First-principles data

AlInGaBAs4 in Pm, #6 was studied in r2SCAN+rVV10, where its ΔH_mix relative to In2GaBAs4 (Pmm2) and Al2GaBAs4 (Pmm2) equals 3.575 meV/atom.